Computed values

Q: What does optB88-vdW//PBE0-D3(BJ) give for the gas-phase reaction Al(C2H5)Cl2 → AlHCl2 + C2H4 (remark: the same calculation in ωB97M-V missed its lab check)?
A: The reaction enthalpy at 298 K is 119.5 kJ/mol.

Task: estimate the r²SCAN+rVV10 result for a free-standing (01-12) film of 14 cation layers cut from α (corundum, R-3c) Ga2O3 (indexed on a 5.0 × 5.0 × 13.4 Å cell, bare) (remark: not checked against measurements).
Answer: mean bond length in cation layer 1 (counted from the surface, mean of both faces) 1.940 Å, mean bond length in cation layer 2 (counted from the surface, mean of both faces) 1.995 Å, mean bond length in cation layer 3 (counted from the surface, mean of both faces) 1.977 Å, mean bond length in cation layer 4 (counted from the surface, mean of both faces) 1.983 Å, mean bond length in cation layer 5 (counted from the surface, mean of both faces) 1.985 Å and mean bond length in cation layer 6 (counted from the surface, mean of both faces) 1.984 Å

Task: estimate the r²SCAN+rVV10 result for the reaction Ru(tmm)(CO)3 → Ru(CO)3* + tmm* (Ru(tmm)(CO)3 = tricarbonyl(trimethylenemethane)ruthenium) at a full inhibitor layer of butanethiol (bound by BuSH → C4H9S* + ½ H2; 6.1 per nm²) on clean Cu(111) surface (1.48 nm² cell) (remark: not checked against measurements; a surface atom is drawn up, over an unknown barrier; from a constrained structure, not a true saddle; its electronic state is in doubt).
Answer: transition-state energy (relative to the separated reactants) 4.68 eV, activation barrier (from the adsorbed state) 4.99 eV and shift of the transition-state energy by the inhibitor (inhibited less uninhibited surface, each at its best site) 5.22 eV

Task: estimate the r²SCAN-D4//ωB97X-D3(BJ) result for dissociative ionization of gaseous WCl5(OH) to WCl5⁺ + OH + 2e⁻ by electron impact (remark: not checked against measurements).
Answer: thermochemical threshold energy at 0 K 11.45 eV